First-principles data

| Formula | Symmetry | Method | Result |
|---|---|---|---|
| GaNaSSe | #69 | r²SCAN+rVV10 | magnetization M 0.00 Bohr magnetons per atom |
| CoH5K2 | #71 | r²SCAN | magnetization M 0.00 Bohr magnetons per atom |
| FLuO3Se | #11 | HSE06 | computed bandgap energy 5.41 eV |
| SrBeAsH | P4/nmm | a relaxation time of 10 fs in r²SCAN with spin-orbit coupling | n-type PF_max (600 K, τ = 10 fs) 33.8 μW/(cm K²); peak thermoelectric power factor (PF) for holes at 600 K with a constant relaxation time of 10 fs 30.2 μW/(cm K²) |